crystal	theory	remark	single-path rate of place exchange between adatom and surface atom at 25 °C [s⁻¹]	single-path rate of place exchange between adatom and surface atom at 100 °C [s⁻¹]	single-path rate of place exchange between adatom and surface atom at 250 °C [s⁻¹]	single-path rate of place exchange between adatom and surface atom at 400 °C [s⁻¹]
isolated Ti adatom on Ir(100)	transition-state theory on RPBE with r²SCAN+rVV10's prefactor	the same calculation in r2SCAN+rVV10 missed its lab check on barriers; the prefactor is assumed, and may be tenfold off	1.3e-11	6.5e-07	0.15	140